Simulation summary

- TlAg2SrF8 (P2/m): DFT (r2SCAN) E_f -2.24 eV per atom
- Ba₄InIr₃O₁₂ (C2/m): hybrid DFT (HSE06) calculated energy gap 0.92 eV